| crystal | space group | theory | ε(0) |
|---|---|---|---|
| orthorhombic scandium indium nitride ScInN2 | Pmmn | PBEsol | 42.1 |
| tetragonal barium zirconium tin oxide Ba2ZrSnO6 | P4/mmm | PBEsol | 30.6 |